Relaxed structures from a DFT study of Ru substituting for Co at the coincidence interface of Si-terminated CoSi2(111) with Si-terminated 3C-SiC(111)

They can include metastable forms and reference structures, such as a clean host or a free molecule. Learned potentials proposed many of the starting structures, and made any amorphous part.

A periodic cell (C52Co35RuSi124), relaxed in r2SCAN with the first 53 atoms held:
212
Lattice="11.2757 0 0 -5.6379 9.765 0 0 0 22.6216" pbc="T T T"
Co 0.56 2.131 0.224
Co 3.724 2.077 0.18
Co 7.621 2.184 0.18
Co 5.58 5.506 0.18
Co -4.067 8.218 0.224
Co 3.518 9.182 0.224
Co -1.726 5.23 0.847
Co 1.977 5.653 0.847
Co -0.24 8.648 0.847
Si 2.005 0.775 1.145
Si 9.608 1.346 1.145
Si 5.312 7.645 1.145
Si 5.624 1.184 1.162
Si 0.259 4.25 1.183
Si 3.857 4.306 1.162
Si 7.444 4.276 1.162
Si -2.081 7.419 1.183
Si 1.834 7.861 1.183
Si 0.004 0 19.827
Si 6.062 1.487 19.945
Si 0.769 2.977 19.949
Si 3.901 3.776 19.945
Si 6.963 4.503 19.945
Si -3.438 7.615 19.949
Si 2.681 8.939 19.949
Si 2.999 0.852 20.002
Si 9.044 2.169 20.002
Si -1.332 5.279 19.962
Si 1.738 5.97 19.962
Si 4.882 6.745 20.002
Si -0.395 8.283 19.962
C -0.994 3.494 20.524
C 2.13 4.197 20.493
C -3.062 5.826 20.493
C 3.115 7.154 20.524
C -2.11 8.883 20.524
C 0.944 9.508 20.493
C 9.593 0.386 20.564
C 1.181 1.268 20.564
C 4.352 2.074 20.629
C 7.309 2.729 20.629
C 5.264 4.963 20.629
C 0.004 6.51 20.604
C 6.151 8.112 20.564
Si 5.642 3.255 22.177
Si 0.004 0 22.281
Si 2.08 3.745 22.298
Si -3.429 6.095 22.298
Si 1.361 9.69 22.298
Si -1.45 3.329 22.35
Si 3.486 6.842 22.35
Si -2.024 9.36 22.35
Si 0.004 6.51 22.529
Si 0.14 2.155 2.623
Si 3.732 2.161 2.608
Si 7.534 2.191 2.61
Si 5.609 5.467 2.608
Si -3.873 8.576 2.622
Si 3.696 8.842 2.625
Si 1.838 5.4 2.995
Si -1.952 5.491 2.989
Si 0.027 8.741 2.994
Co 1.915 0.99 3.405
Co 5.648 1.162 3.44
Co 9.455 1.208 3.403
Co -0.066 4.324 3.444
Co 3.75 4.326 3.422
Co 7.449 4.366 3.436
Co 5.499 7.625 3.405
Co 1.902 7.612 3.455
Co -1.911 7.674 3.461
Si 7.565 0.09 4.247
Si 1.873 3.189 4.247
Si 5.61 3.292 4.249
Si 11.257 0.022 4.274
Si 3.769 0.058 4.32
Si 9.332 3.29 4.311
Si -0.026 6.537 4.311
Si 3.744 6.505 4.305
Si 7.411 6.566 4.258
Si 9.391 1.129 5.749
Si 1.835 1.085 5.757
Si 5.594 1.125 5.766
Si -0.019 4.364 5.766
Si 3.727 4.394 5.756
Si 7.505 4.38 5.763
Si -1.913 7.63 5.776
Si 1.85 7.644 5.77
Si 5.586 7.655 5.756
Co 7.476 0.037 6.529
Co 1.851 3.291 6.532
Co 5.609 3.311 6.517
Co -3.777 6.559 6.548
Co 3.708 0.008 6.594
Co 11.23 0.038 6.612
Co -1.874 3.296 6.579
Co -0.025 6.544 6.566
Co 3.706 6.575 6.577
Si 3.739 2.206 7.229
Si 7.493 2.221 7.224
Si 5.597 5.48 7.246
Si 0.006 2.206 7.397
Si -1.889 5.455 7.352
Si 1.849 5.462 7.353
Si -3.826 8.708 7.408
Si -0.045 8.71 7.356
Si 3.698 8.748 7.39
Si 7.371 0.059 8.801
Si -1.827 3.289 8.841
Si 1.9 3.348 8.816
Si 5.622 3.342 8.791
Si -3.725 6.466 8.812
Si -0.029 6.539 8.82
Si 3.662 6.623 8.829
Si 3.69 0.004 8.857
Si 11.151 0.082 8.9
Co 3.762 2.21 9.442
Co 7.507 2.232 9.437
Co 5.597 5.549 9.478
Co 0.14 2.239 9.821
Co -1.817 5.404 9.762
Co 1.858 5.544 9.783
Co -0.13 8.666 9.772
Co 3.541 8.877 9.813
Ru -3.989 8.588 10.04
Si 5.64 1.165 10.162
Si 3.771 4.348 10.167
Si 0.06 4.384 10.204
Si 7.44 4.386 10.166
Si -1.924 7.534 10.236
Si 1.77 7.683 10.203
Si 2.035 1.136 10.313
Si 9.374 1.321 10.263
Si 5.23 7.564 10.379
Si -1.347 5.276 12.289
Si 1.742 5.933 12.279
Si -0.372 8.297 12.29
Si 2.717 8.941 12.336
Si 0.786 2.924 12.352
Si -3.455 7.595 12.401
Si 3.025 0.805 12.481
Si 6.078 1.486 12.461
Si 9.11 2.18 12.46
Si 3.913 3.762 12.462
Si 6.97 4.493 12.47
Si 4.82 6.741 12.535
Si -5.523 9.684 12.498
C 0.008 6.503 12.93
C -0.911 3.498 13.007
C 2.135 4.191 12.994
C -3.035 5.798 13.018
C 3.05 7.19 13.031
C -2.115 8.81 13.033
C 0.95 9.497 12.995
C 9.621 0.429 13.051
C 1.292 1.241 13.122
C 4.351 2.019 13.076
C 7.386 2.723 13.066
C 5.238 4.985 13.087
C 6.114 7.978 13.175
Si 9.571 0.46 14.948
Si -0.877 3.504 14.907
Si 2.156 4.237 14.909
Si -3.015 5.768 14.925
Si 0.009 6.503 14.854
Si 3.039 7.226 14.919
Si -2.131 8.775 14.922
Si 0.901 9.491 14.907
Si 1.301 1.254 14.984
Si 4.346 2.006 14.964
Si 7.388 2.732 14.956
Si 5.229 4.994 14.974
Si 6.105 7.994 15.017
C 7.827 0.971 15.549
C -0.445 1.754 15.548
C 0.428 4.756 15.515
C -1.708 7.014 15.524
C 1.308 7.737 15.524
C 4.799 0.25 15.554
C 2.605 2.509 15.57
C 5.656 3.243 15.575
C 8.682 4 15.552
C 3.477 5.487 15.551
C 6.539 6.24 15.59
C 4.347 8.472 15.561
C -3.865 9.27 15.567
Si 7.811 0.961 17.447
Si -0.454 1.753 17.428
Si 0.426 4.759 17.422
Si -1.711 7.017 17.427
Si 1.308 7.74 17.426
Si 4.351 8.48 17.436
Si -3.871 9.282 17.439
Si 4.772 0.251 17.454
Si 2.589 2.526 17.457
Si 5.65 3.248 17.454
Si 8.686 3.987 17.454
Si 3.486 5.509 17.454
Si 6.551 6.255 17.468
C 0.831 3.008 18.048
C -5.63 9.76 17.978
C 3.031 0.794 18.086
C 6.069 1.493 18.062
C 9.085 2.212 18.082
C 3.919 3.767 18.065
C 6.961 4.486 18.069
C -1.298 5.264 18.06
C 1.735 5.995 18.06
C 4.825 6.745 18.086
C -3.431 7.541 18.054
C -0.415 8.259 18.062
C 2.624 8.966 18.051

A periodic cell (C52Co35RuSi124), relaxed in r2SCAN with the first 53 atoms held:
212
Lattice="11.2757 0 0 -5.6379 9.765 0 0 0 22.6216" pbc="T T T"
Co 0.56 2.131 0.224
Co 3.724 2.077 0.18
Co 7.621 2.184 0.18
Co 5.58 5.506 0.18
Co -4.067 8.218 0.224
Co 3.518 9.182 0.224
Co -1.726 5.23 0.847
Co 1.977 5.653 0.847
Co -0.24 8.648 0.847
Si 2.005 0.775 1.145
Si 9.608 1.346 1.145
Si 5.312 7.645 1.145
Si 5.624 1.184 1.162
Si 0.259 4.25 1.183
Si 3.857 4.306 1.162
Si 7.444 4.276 1.162
Si -2.081 7.419 1.183
Si 1.834 7.861 1.183
Si 0.004 0 19.827
Si 6.062 1.487 19.945
Si 0.769 2.977 19.949
Si 3.901 3.776 19.945
Si 6.963 4.503 19.945
Si -3.438 7.615 19.949
Si 2.681 8.939 19.949
Si 2.999 0.852 20.002
Si 9.044 2.169 20.002
Si -1.332 5.279 19.962
Si 1.738 5.97 19.962
Si 4.882 6.745 20.002
Si -0.395 8.283 19.962
C -0.994 3.494 20.524
C 2.13 4.197 20.493
C -3.062 5.826 20.493
C 3.115 7.154 20.524
C -2.11 8.883 20.524
C 0.944 9.508 20.493
C 9.593 0.386 20.564
C 1.181 1.268 20.564
C 4.352 2.074 20.629
C 7.309 2.729 20.629
C 5.264 4.963 20.629
C 0.004 6.51 20.604
C 6.151 8.112 20.564
Si 5.642 3.255 22.177
Si 0.004 0 22.281
Si 2.08 3.745 22.298
Si -3.429 6.095 22.298
Si 1.361 9.69 22.298
Si -1.45 3.329 22.35
Si 3.486 6.842 22.35
Si -2.024 9.36 22.35
Si 0.004 6.51 22.529
Si 0.158 2.136 2.622
Si 3.749 2.137 2.61
Si 7.552 2.168 2.609
Si 5.623 5.447 2.608
Si -3.861 8.558 2.619
Si 3.71 8.825 2.617
Si 1.876 5.36 2.991
Si -1.924 5.457 2.992
Si 0.061 8.694 2.991
Co 1.933 0.963 3.406
Co 5.671 1.117 3.431
Co 9.475 1.179 3.401
Co 3.783 4.29 3.433
Co 7.47 4.34 3.432
Co -1.89 7.645 3.45
Co 1.939 7.575 3.448
Co 5.51 7.605 3.401
Co -0.035 4.299 3.451
Si 5.641 3.247 4.242
Si 7.429 6.539 4.241
Si 3.791 0.024 4.312
Si 7.592 0.054 4.252
Si 1.899 3.157 4.252
Si 9.36 3.258 4.299
Si 0.005 6.506 4.301
Si 3.771 6.464 4.314
Si 5.64 9.757 4.284
Si 9.438 1.08 5.749
Si 5.611 7.612 5.748
Si 1.872 1.041 5.754
Si 5.634 1.068 5.76
Si 0.015 4.329 5.768
Si 3.758 4.344 5.76
Si 7.539 4.33 5.761
Si -1.886 7.582 5.766
Si 1.889 7.605 5.763
Co 1.879 3.245 6.539
Co 5.643 3.245 6.508
Co 0.012 6.51 6.549
Co 7.513 6.514 6.516
Co 1.89 9.759 6.542
Co -1.831 3.241 6.561
Co 3.736 6.531 6.587
Co -1.892 9.721 6.586
Co 5.641 9.748 6.636
Si 3.77 2.147 7.229
Si 7.535 2.177 7.232
Si 5.63 5.419 7.217
Si -1.877 5.415 7.316
Si 0.044 2.14 7.392
Si 1.883 5.42 7.355
Si -3.778 8.645 7.406
Si 0.006 8.677 7.35
Si 3.75 8.701 7.406
Si 7.464 0.01 8.823
Si -1.768 3.182 8.81
Si 5.633 3.24 8.776
Si 1.928 3.286 8.812
Si 0.052 6.545 8.781
Si 7.503 6.459 8.794
Si -1.918 9.688 8.842
Si 3.708 6.591 8.851
Si 5.63 9.729 8.938
Co 5.581 5.435 9.43
Co 3.759 2.119 9.454
Co 7.563 2.187 9.455
Co 0.19 2.108 9.84
Ru -1.764 5.368 9.849
Co 1.884 5.514 9.774
Co -0.057 8.651 9.764
Co -3.86 8.513 9.883
Co 3.656 8.815 9.867
Si 5.681 1.138 10.156
Si 3.779 4.273 10.159
Si 7.381 4.329 10.165
Si -1.908 7.615 10.236
Si 1.836 7.654 10.222
Si 2.053 0.945 10.284
Si 9.42 1.254 10.29
Si 0.183 4.245 10.256
Si 5.459 7.494 10.297
Si -1.357 5.289 12.319
Si 1.741 5.949 12.287
Si -3.473 7.628 12.345
Si -0.365 8.295 12.284
Si 2.708 8.955 12.344
Si 0.775 2.969 12.39
Si 3.016 0.805 12.466
Si 6.067 1.497 12.456
Si 9.088 2.21 12.468
Si 3.903 3.776 12.464
Si 6.947 4.514 12.471
Si 4.829 6.768 12.478
Si 0.01 0.005 12.619
C 0.009 6.512 12.947
C -0.925 3.512 13.039
C 2.135 4.214 13.016
C -3.067 5.829 13.017
C 3.063 7.207 13.019
C -2.125 8.815 13.01
C 0.942 9.507 12.995
C 9.558 0.472 13.111
C 1.278 1.266 13.114
C 4.334 2.027 13.071
C 7.366 2.743 13.068
C 5.222 5.013 13.081
C 6.095 8.043 13.122
Si -0.889 3.517 14.925
Si 2.151 4.255 14.922
Si -3.033 5.789 14.918
Si 0.007 6.514 14.859
Si 3.04 7.238 14.915
Si -2.139 8.779 14.908
Si 0.892 9.501 14.908
Si 9.54 0.484 14.992
Si 1.294 1.269 14.995
Si 4.336 2.015 14.959
Si 7.373 2.749 14.958
Si 5.215 5.014 14.966
Si 6.093 8.02 14.996
C 4.788 0.256 15.546
C 0.421 4.767 15.525
C -1.716 7.024 15.521
C 1.308 7.749 15.523
C 7.804 0.989 15.567
C -0.453 1.766 15.563
C 2.598 2.521 15.572
C 5.642 3.258 15.569
C 8.667 4.018 15.553
C 3.47 5.502 15.556
C 6.522 6.266 15.577
C 4.34 8.488 15.56
C -3.873 9.282 15.557
Si -0.458 1.761 17.439
Si 0.421 4.767 17.427
Si -1.716 7.023 17.425
Si 1.307 7.747 17.426
Si 4.347 8.486 17.438
Si -3.876 9.287 17.436
Si 4.765 0.256 17.451
Si 7.799 0.971 17.458
Si 2.584 2.532 17.46
Si 5.642 3.257 17.451
Si 8.678 3.998 17.455
Si 3.481 5.518 17.457
Si 6.542 6.268 17.463
C 0.005 0 17.978
C 3.026 0.798 18.083
C 6.059 1.501 18.062
C 9.079 2.22 18.084
C 0.828 3.014 18.051
C 3.913 3.773 18.064
C 6.953 4.496 18.065
C -1.303 5.271 18.06
C 1.731 6.002 18.061
C 4.82 6.753 18.087
C -3.436 7.547 18.051
C -0.418 8.264 18.059
C 2.621 8.974 18.051

A periodic cell (C52Co35RuSi124), relaxed in r2SCAN with the first 53 atoms held:
212
Lattice="11.2757 0 0 -5.6379 9.765 0 0 0 22.6216" pbc="T T T"
Co 0.56 2.131 0.224
Co 3.724 2.077 0.18
Co 7.621 2.184 0.18
Co 5.58 5.506 0.18
Co -4.067 8.218 0.224
Co 3.518 9.182 0.224
Co -1.726 5.23 0.847
Co 1.977 5.653 0.847
Co -0.24 8.648 0.847
Si 2.005 0.775 1.145
Si 9.608 1.346 1.145
Si 5.312 7.645 1.145
Si 5.624 1.184 1.162
Si 0.259 4.25 1.183
Si 3.857 4.306 1.162
Si 7.444 4.276 1.162
Si -2.081 7.419 1.183
Si 1.834 7.861 1.183
Si 0.004 0 19.827
Si 6.062 1.487 19.945
Si 0.769 2.977 19.949
Si 3.901 3.776 19.945
Si 6.963 4.503 19.945
Si -3.438 7.615 19.949
Si 2.681 8.939 19.949
Si 2.999 0.852 20.002
Si 9.044 2.169 20.002
Si -1.332 5.279 19.962
Si 1.738 5.97 19.962
Si 4.882 6.745 20.002
Si -0.395 8.283 19.962
C -0.994 3.494 20.524
C 2.13 4.197 20.493
C -3.062 5.826 20.493
C 3.115 7.154 20.524
C -2.11 8.883 20.524
C 0.944 9.508 20.493
C 9.593 0.386 20.564
C 1.181 1.268 20.564
C 4.352 2.074 20.629
C 7.309 2.729 20.629
C 5.264 4.963 20.629
C 0.004 6.51 20.604
C 6.151 8.112 20.564
Si 5.642 3.255 22.177
Si 0.004 0 22.281
Si 2.08 3.745 22.298
Si -3.429 6.095 22.298
Si 1.361 9.69 22.298
Si -1.45 3.329 22.35
Si 3.486 6.842 22.35
Si -2.024 9.36 22.35
Si 0.004 6.51 22.529
Si 0.105 2.118 2.623
Si 3.706 2.122 2.602
Si 7.494 2.145 2.602
Si 5.57 5.425 2.599
Si -3.901 8.529 2.624
Si 3.664 8.792 2.63
Si 1.78 5.33 2.987
Si -2.046 5.383 2.982
Si -0.041 8.636 2.999
Co 1.881 0.946 3.394
Co 5.607 1.071 3.414
Co 9.409 1.155 3.398
Co -0.129 4.261 3.448
Co 3.708 4.277 3.415
Co 1.858 7.543 3.44
Co 5.459 7.571 3.396
Co 7.348 4.282 3.456
Co -1.974 7.567 3.475
Si 7.51 0.016 4.237
Si 1.827 3.135 4.229
Si 5.575 9.731 4.224
Si 5.528 3.187 4.286
Si 9.252 3.229 4.308
Si 3.7 6.439 4.292
Si -0.085 6.451 4.313
Si 7.345 6.479 4.252
Si -1.923 9.734 4.273
Si 1.78 1.007 5.74
Si 5.521 1.016 5.747
Si 9.306 1.042 5.739
Si 3.653 4.304 5.744
Si 5.516 7.547 5.733
Si 7.372 4.244 5.772
Si -0.114 4.272 5.768
Si -2 7.508 5.778
Si 1.779 7.55 5.758
Co 1.784 3.216 6.506
Co 7.404 6.416 6.537
Co -1.986 9.667 6.542
Co 1.761 9.713 6.528
Co 5.524 9.707 6.533
Co 5.466 3.155 6.577
Co 9.283 3.203 6.571
Co -0.103 6.442 6.571
Co 3.644 6.479 6.567
Si 5.514 5.352 7.242
Si 3.587 2.049 7.321
Si -0.103 2.114 7.295
Si 7.404 2.119 7.267
Si 1.778 5.395 7.336
Si -3.901 8.576 7.283
Si -0.099 8.591 7.342
Si -1.977 5.353 7.371
Si 3.61 8.648 7.354
Si -2.003 9.472 8.748
Si 5.406 3.123 8.826
Si 9.302 3.174 8.837
Si 1.753 3.316 8.75
Si 7.401 6.337 8.825
Si -0.107 6.415 8.842
Si 3.597 6.539 8.832
Si 1.644 9.709 8.817
Si 5.426 9.664 8.768
Co 7.297 2.105 9.497
Co 5.437 5.303 9.459
Co 0.026 2.117 9.606
Co -3.918 8.489 9.587
Co 1.809 5.439 9.748
Co -1.894 5.274 9.777
Co -0.204 8.546 9.795
Co 3.506 8.775 9.775
Ru 3.036 1.642 9.884
Si 5.411 1.036 10.236
Si 3.625 4.111 10.231
Si 7.358 4.285 10.175
Si -2.084 7.408 10.235
Si 5.365 7.452 10.204
Si 1.724 7.582 10.203
Si 9.264 1.224 10.253
Si 0.001 4.243 10.256
Si 1.11 0.534 10.655
Si -0.346 8.32 12.249
Si -1.334 5.28 12.295
Si 1.774 5.975 12.294
Si 2.749 8.973 12.327
Si 3.093 0.903 12.394
Si -3.38 7.605 12.426
Si 6.114 1.511 12.467
Si 9.142 2.194 12.472
Si 0.831 3.046 12.456
Si 3.95 3.808 12.503
Si 6.993 4.514 12.479
Si 4.89 6.802 12.464
Si 0.095 0.033 12.628
C 0.024 6.524 12.922
C -0.898 3.524 13.046
C -3.011 5.811 13.041
C 3.11 7.228 13.002
C -2.085 8.875 12.989
C 0.979 9.514 12.988
C 9.611 0.47 13.115
C 4.402 2.071 13.111
C 7.42 2.747 13.072
C 2.181 4.265 13.051
C 5.273 5.044 13.083
C 6.177 8.044 13.127
C 1.356 1.352 13.157
Si 0.027 6.526 14.849
Si -0.861 3.526 14.935
Si 2.186 4.281 14.949
Si -2.993 5.787 14.939
Si 3.078 7.254 14.905
Si -2.108 8.816 14.896
Si 0.925 9.51 14.9
Si 9.576 0.489 14.982
Si 1.346 1.31 15.007
Si 4.376 2.038 14.981
Si 7.41 2.754 14.965
Si 5.256 5.034 14.973
Si 6.144 8.027 14.993
C 0.445 4.783 15.53
C -1.69 7.047 15.514
C 1.336 7.755 15.511
C 4.823 0.273 15.55
C 7.837 0.993 15.568
C -0.421 1.777 15.562
C 2.641 2.551 15.601
C 5.682 3.278 15.58
C 8.698 4.022 15.569
C 3.507 5.523 15.564
C 6.563 6.276 15.589
C 4.381 8.494 15.554
C -3.837 9.307 15.557
Si -0.439 1.768 17.438
Si 0.436 4.777 17.431
Si -1.698 7.036 17.422
Si 1.325 7.752 17.419
Si 4.37 8.492 17.433
Si -3.855 9.299 17.435
Si 4.786 0.263 17.452
Si 7.817 0.975 17.455
Si 2.608 2.547 17.474
Si 5.665 3.268 17.458
Si 8.697 4.002 17.464
Si 3.503 5.53 17.462
Si 6.565 6.275 17.469
C 0.022 0.007 17.978
C 2.637 8.977 18.048
C 3.044 0.807 18.088
C 6.077 1.507 18.065
C 9.095 2.223 18.087
C 0.842 3.022 18.054
C 3.934 3.786 18.072
C 6.972 4.503 18.072
C -1.289 5.28 18.062
C 1.747 6.008 18.061
C 4.84 6.761 18.091
C -3.418 7.557 18.053
C -0.4 8.271 18.059

A slab (C52Co35RuSi124, net moment 1 μB), relaxed in r2SCAN with the first 53 atoms held:
212
Lattice="11.2757 0 0 -5.6379 9.765 0 0 0 33.52" pbc="T T F"
Si 0.004 0 13.895
Si 6.061 1.487 14.012
Si 0.769 2.977 14.017
Si 3.901 3.776 14.012
Si 6.963 4.503 14.012
Si -1.332 5.278 14.03
Si 1.738 5.97 14.03
Si -3.438 7.615 14.017
Si -0.395 8.283 14.03
Si 2.681 8.939 14.017
Si 2.999 0.852 14.07
Si 9.044 2.168 14.07
Si 4.882 6.745 14.07
C 9.593 0.386 14.632
C 1.181 1.268 14.632
C -0.994 3.494 14.591
C 2.13 4.197 14.561
C -3.062 5.826 14.561
C 3.115 7.154 14.591
C 6.151 8.112 14.632
C -2.11 8.883 14.591
C 0.944 9.508 14.561
C 4.352 2.074 14.696
C 7.309 2.729 14.696
C 5.264 4.963 14.696
C 0.004 6.51 14.671
Si 5.642 3.255 16.244
Si 0.004 0 16.348
Si -1.45 3.329 16.417
Si 2.08 3.745 16.365
Si -3.429 6.095 16.365
Si 3.485 6.842 16.417
Si -2.024 9.36 16.417
Si 1.361 9.69 16.365
Si 0.004 6.51 16.596
Co 0.56 2.131 16.913
Co 3.724 2.077 16.869
Co 7.621 2.183 16.869
Co 5.58 5.505 16.869
Co -4.067 8.218 16.913
Co 3.518 9.182 16.913
Co -1.726 5.23 17.536
Co 1.977 5.653 17.536
Co -0.24 8.648 17.536
Si 2.005 0.775 17.835
Si 9.608 1.346 17.835
Si 5.312 7.645 17.835
Si 5.624 1.184 17.851
Si 0.259 4.25 17.872
Si 3.857 4.306 17.851
Si 7.444 4.276 17.851
Si -2.081 7.419 17.872
Si 1.834 7.861 17.872
Si 3.037 0.752 6.504
Si 6.074 1.502 6.512
Si 9.109 2.252 6.503
Si 0.878 3.01 6.503
Si 3.914 3.759 6.513
Si 6.946 4.509 6.514
Si -1.298 5.26 6.5
Si 1.74 6.007 6.501
Si 4.777 6.759 6.506
Si -3.461 7.508 6.505
Si -0.428 8.263 6.5
Si 2.599 9.009 6.505
Si -5.638 9.764 6.504
C 9.538 0.496 7.092
C 1.301 1.254 7.091
C 4.338 2.002 7.103
C 7.377 2.755 7.103
C -0.861 3.506 7.087
C 2.179 4.26 7.102
C 5.214 5.01 7.108
C -3.026 5.757 7.104
C 0.006 6.509 7.09
C 3.041 7.257 7.092
C 6.081 8.011 7.093
C -2.161 8.764 7.091
C 0.868 9.514 7.103
Si 9.538 0.494 8.994
Si 1.3 1.259 8.994
Si 4.335 2.005 9.007
Si 7.377 2.75 9.007
Si -0.864 3.506 8.991
Si 2.174 4.265 9.006
Si 5.214 5.011 9.01
Si -3.023 5.756 9.007
Si 0.005 6.51 8.994
Si 3.04 7.258 8.994
Si 6.085 8.012 8.995
Si -2.161 8.765 8.994
Si 0.865 9.511 9.006
C 4.766 0.251 9.623
C 7.804 0.992 9.617
C -0.443 1.754 9.595
C 2.599 2.514 9.616
C 5.641 3.255 9.615
C 8.682 3.998 9.622
C 0.434 4.76 9.608
C 3.479 5.516 9.624
C 6.522 6.261 9.618
C -1.725 7.013 9.61
C 1.305 7.757 9.61
C 4.345 8.502 9.597
C -3.891 9.274 9.596
Si 4.756 0.255 11.525
Si 7.802 0.972 11.515
Si -0.453 1.753 11.487
Si 2.584 2.526 11.515
Si 5.642 3.255 11.508
Si 8.683 3.988 11.525
Si 0.425 4.761 11.507
Si 3.487 5.523 11.525
Si 6.54 6.268 11.516
Si -1.722 7.02 11.508
Si 1.308 7.75 11.508
Si 4.352 8.493 11.488
Si -3.887 9.284 11.487
C 0.004 0 12.04
C 3.019 0.794 12.146
C 6.059 1.5 12.123
C 9.085 2.214 12.145
C 0.829 3.007 12.113
C 3.913 3.772 12.123
C 6.954 4.494 12.123
C -1.302 5.266 12.13
C 1.734 6.001 12.13
C 4.822 6.758 12.146
C -3.442 7.547 12.114
C -0.42 8.264 12.131
C 2.625 8.977 12.113
Si 0.174 2.14 19.315
Si 3.759 2.141 19.305
Si 7.557 2.18 19.304
Si 5.621 5.45 19.301
Si -3.861 8.561 19.31
Si 3.711 8.842 19.311
Si 1.88 5.369 19.685
Si -1.911 5.475 19.684
Si 0.071 8.721 19.683
Co 1.953 0.956 20.095
Co 5.68 1.149 20.139
Co 9.493 1.207 20.089
Co 3.793 4.285 20.129
Co 7.469 4.348 20.116
Co 1.946 7.587 20.147
Co 5.499 7.614 20.079
Co -1.881 7.672 20.142
Co -0.03 4.3 20.155
Si 0.011 0.002 20.95
Si 7.605 0.077 20.93
Si 1.909 3.158 20.935
Si 7.43 6.55 20.901
Si 3.82 0.049 21.032
Si 5.648 3.267 20.985
Si 9.35 3.282 21.008
Si 0.012 6.522 21.006
Si 3.775 6.454 21.003
Si 5.621 7.608 22.432
Si 1.901 1.054 22.462
Si 5.648 1.111 22.492
Si 9.453 1.116 22.45
Si 0.013 4.343 22.487
Si 3.771 4.339 22.477
Si 7.516 4.335 22.459
Si -1.873 7.615 22.478
Si 1.906 7.618 22.48
Co -3.763 6.517 23.149
Co 7.556 0.035 23.188
Co 1.887 3.237 23.204
Co -1.869 3.282 23.276
Co 5.644 3.275 23.277
Co 0.017 6.533 23.257
Co 3.762 6.515 23.267
Co -5.606 9.75 23.279
Co -1.863 9.758 23.314
Si 0.016 2.176 24.043
Si 1.882 5.407 24.043
Si 5.627 5.444 24.039
Si -1.852 5.452 24.038
Si 3.757 2.177 24.051
Si 7.534 2.199 24.051
Si -3.739 8.659 24.099
Si 0.047 8.701 24.069
Si 3.765 8.692 24.057
Si 7.529 6.392 25.346
Si 7.542 0.071 25.467
Si 1.894 3.255 25.512
Si -1.858 3.314 25.581
Si 5.648 3.312 25.591
Si 0.03 6.537 25.552
Si 3.759 6.535 25.559
Si -5.63 9.755 25.602
Si -1.846 9.757 25.618
Co 0.028 2.191 26.319
Co 3.762 2.198 26.327
Co 1.893 5.4 26.325
Co 7.53 2.187 26.35
Co -1.93 5.543 26.385
Co 5.715 5.534 26.382
Co 0.12 8.748 26.373
Co 3.687 8.744 26.358
Ru -3.739 8.399 26.556
Si 1.893 1.06 27.013
Si 5.637 1.141 27.003
Si 9.427 1.141 26.994
Si 7.535 4.302 27.023
Si -0.032 4.388 26.997
Si 3.811 4.388 26.999
Si 1.899 7.534 27.008
Si -1.556 7.639 27.203
Si 5.356 7.636 27.196
